First-principles data

RPBE//rev-vdW-DF2 gives the reaction Co(tmeda)Cl2* + B* → Co(tmeda)Cl* + BCl* on Co(0001) (tmeda: tetramethylethylenediamine) (remark: this method puts whole depositions too far uphill; a bond is so stretched that an adsorbate may be little more than its pieces; a pose with a barely broken bond is lower) a reaction energy for separately adsorbed reactants and products of -0.61 eV.
HSE gives Ir on Al's site in α-Al2O3 in R-3c (charge -1, spin 1/2, about C1 symmetry, nucleus: Ir with 6 O at 2.04 to 2.27 Å, part of the defect and with the most spin) (remark: transition-metal guests' couplings missed their lab check; the orbital term is left out, and may be large; the isotropic part lacks core polarization; in a test radical the isotropic part was over 25% off the all-electron value) an anisotropic ¹⁹³Ir hyperfine constant b (A∥ = a + 2b) of 21.1 MHz.
rev-vdW-DF2 predicts that SiH2Cl2* → SiH2Cl* + Cl* over Si-terminated NiSi2(111) in the presence of 5.2 CH2CHCH2 per nm² (1.15 nm² surface supercell) (remark: the layer has a lower arrangement that the search missed; the surface itself rearranges; the layer rearranges into a higher form than its reference, and a lower one may exist; the search may have missed a lower arrangement of the layer; the barrier may be too low, as DFT didn't follow the whole path) has a d(Cl–Si) at the transition state for the bond being cleaved of 2.93 Å, a ν‡ (magnitude of the imaginary frequency, fixed slab) of 76 cm^-1, a net adsorbate charge at the transition state from Bader analysis of -0.66 e and a ZPE correction to E_a,fwd of -0.08 eV.
PBEsol on r²SCAN+rVV10 geometries gives GdScO3 perovskite (P21/c film in (111) orientation, strained 0% along both in-plane directions, a ≤ b ≤ c in the pseudocubic basis) (remark: not checked against measurements; functionals give different space groups) an average Born effective charge of Gd along the a axis of 3.53 e, a ⟨Z*_bb⟩ of Gd of 4.05 e, an average dynamical effective charge of gadolinium in the c direction of 4.05 e, an average Born effective charge of Sc along the a axis of 3.94 e, a ⟨Z*_bb⟩ of Sc of 4.08 e and an average dynamical effective charge of scandium in the c direction of 4.08 e.
r²SCAN+rVV10 predicts that the reaction Sn-O + HF → Sn-F + H-O of one molecule with one Sn-O bond in a-ZnSnO3 (pre-reaction complex at one 2.05 Å bond chosen for its low TS energy, attacked Sn coordinated by 6 O, leaving O by 3 Sn at 109° and 144° to that bond) (remark: a learned potential made the glass) has an atoms-in-molecules (AIM) charge on the Sn undergoing attack of 2.56 e, a net Bader charge on the departing O of -1.28 e, a Bader charge of the fluorine from the molecule of -0.81 e and a q_Bader(transferred H) of 0.73 e.
r²SCAN molecular dynamics predicts that a recoiling O atom in hafnia (baddeleyite-type monoclinic cell, a < b < c, β = 99°, recoil atom bonded to 4 Hf, 192-atom supercell at 0 K, PKA direction [-0.2 -0.29 -1], 33° off the direction to a bonded neighbour, impact parameter 0.9 Å to the O atom 2.5 Å ahead, single trajectory, PKA energy 42.8 eV) has a number of surviving Hf vacancies of 0.00, a number of surviving O vacancies of 1, a number of surviving interstitials, off-site atoms and antisites of 2, a like-atom replacement count of 2 and a final distance of the primary recoil atom from its original lattice site of 2.5 Å.
harmonic transition-state theory on r²SCAN+rVV10//rev-vdW-DF2 gives the reaction MoOCl3* → MoOCl2* + Cl* on Mo(110) precovered with 10.7 CO per nm² (1.12 nm² cell) (remark: the same calculation in rev-vdW-DF2 missed its lab check on clean surfaces' barriers; the saddle has no imaginary mode on a rigid slab; may be too fast, as any rise to the separated fragments isn't counted) a log10(reaction probability per collision from the gas) at 300 °C, site blocking by the layer ignored of 0.0.
HSE predicts that C on Si's site next to Ti on Si's site in β-Si3N4 in P63/m (charge -3, spin 1/2, about C1 symmetry, nucleus: Ti with 4 N at 1.91 to 2.07 Å, part of the defect and with the most spin) (remark: transition-metal guests' couplings missed their lab check; much of the isotropic part may be the PAW potential's error; the orbital term is left out, and may be large) has a ⁴⁷Ti hyperfine matrix eigenvalue with the smallest absolute value of 22.1 MHz, a ⁴⁷Ti principal hyperfine coupling constant (intermediate in magnitude) of 40.0 MHz, a principal titanium-47 hyperfine parameter of greatest magnitude of 77.7 MHz and a core-polarization contribution to the ⁴⁷Ti isotropic hyperfine coupling of 57.5 MHz.
HSE gives a Mo dopant on a Ga site in monoclinic gallium(III) oxide (Ga site type: 4 × O at mean 1.84 Å, spin polarization 0 μB at q = +3 and 1 μB at q = +2, metastable minimum used for q = +2) a ΔQ (+3/+2) of 3.20 amu^½ Å and a max. atomic displacement, +3/+2 of 0.22 Å.
RPBE predicts that TaN in P-62m (ε-phase structure, in tension along [2-1-10], other stresses relaxed) has a tensile Cauchy stress σ at a strain of 1% of 4.11 GPa, a tensile Cauchy stress σ at a strain of 2.5% of 10.1 GPa, a tensile Cauchy stress σ at a strain of 5% of 19.4 GPa, a tensile Cauchy stress σ at a strain of 7.5% of 27.7 GPa, a tensile Cauchy stress σ at a strain of 10% of 35.1 GPa and a tensile Cauchy stress σ at a strain of 12.5% of 41.4 GPa.
r²SCAN+rVV10//rev-vdW-DF2 gives the reaction AlH3(N(CH3)3)* → AlH3* + N(CH3)3* on Al/Sc-terminated Al3Sc(111) precovered with 3.0 (Cp) per nm² (2.03 nm² surface supercell) (remark: the same calculation in rev-vdW-DF2 missed its lab check on clean surfaces' barriers; the surface itself rearranges; may include a further rebuilding of the surface; no saddle was found on the path) a ΔE_max of the proposed path vs. adsorbed reactant of 0.68 eV.
RPBE gives a Re dopant on a Mo site next to a C dopant on a S site in molybdenite (molybdenum disulphide) in P6_3/mmc (2H polytype, at the measured lattice, charge +1, Cs symmetry, local vibrational mode: the highest of 3) an ω_harm of 622 cm^-1.